crystal, space group, method, remark, maximum zone-center phonon frequency (no LO-TO splitting) [cm⁻¹]
Cd7 Mg1 S4 Se4, "P3m1, #156", PET-OMat-S (machine-learned potential), without LO-TO splitting, 303
Au1 O2 Sc1, "R-3m, #166", SevenNet-l3i5 (machine-learned potential), without LO-TO splitting, 596
Ba1 Pb3 Rh1, "I4mm, #107", PET-OMat-S (machine-learned potential), without LO-TO splitting, 155
As2 B1 In3 Sb2, "Pmm2, #25", GGA-PBEsol, without LO-TO splitting, 458